Formula & Symmetry & Method & Remark & Excess enthalpy over a mechanical mixture of R3m Co2Pt2Ni3 and R3m Co2Pt2Rh3 [meV atom⁻¹] \\
\hline
Co2NiPt2Rh2 & Pm, No. 6 & BEEF-vdW & doubtful: it includes the strain energy of another functional's geometry & 11.41 \\